When GeSi8As7 (P2/m, monoclinic) is calculated with r²SCAN, the formation energy from the elements is -0.1 eV per atom. We ran r²SCAN on CsNa2Ge2Cl7 (Fmm2, orthorhombic) and found that its formation energy from the elements is -1.6 eV per atom. We ran r²SCAN on Pd2OCl2 (I41/amd, tetragonal) and found that its formation energy from the elements is -0.6 eV per atom. We ran r2SCAN+U on Hf3V4O16 (P-1, triclinic) (nonmagnetic calculation) and found that its formation energy from the elements is -2.9 eV per atom. We ran r²SCAN on Zr3TiO4S4 (R3, rhombohedral) and found that its formation energy from the elements is -2.7 eV per atom. When CsLiGa2S2Cl4 (P1, triclinic) is calculated with HSEsol, the formation energy from the elements is -1.5 eV per atom. We ran r2SCAN+U on Ta6V3O11 (P-3m1, trigonal) and found that its formation energy from the elements is -2.4 eV per atom. We ran r²SCAN on SrLa2Nb2WO12 (I41/a) and found that its formation energy from the elements is -3.2 eV per atom. When Cu2SiSe3 (Cc, monoclinic) is calculated with r²SCAN, the formation energy from the elements is -0.4 eV per atom. When Pd5As2Se8 (C2/c, monoclinic) is calculated with r2SCAN+rVV10, the formation energy from the elements is -0.3 eV per atom. When YSc2Al9 (P4/mmm) is calculated with r²SCAN, the formation energy from the elements is -0.5 eV per atom. We ran r²SCAN on Hf4Al4C7 (P-3m1, trigonal) and found that its formation energy from the elements is -0.7 eV per atom. We ran r²SCAN on Sr2Pd2Al (Immm) and found that its formation energy from the elements is -0.7 eV per atom. We ran r²SCAN on CuNb3O8 (P-1, triclinic) and found that its formation energy from the elements is -2.6 eV per atom. When W8Se9S16 (P-3, trigonal) is calculated with r2SCAN+rVV10, the formation energy from the elements is -0.6 eV per atom. When Li5Be12Al12 (I-43m, cubic) is calculated with r²SCAN, the formation energy from the elements is 0.1 eV per atom.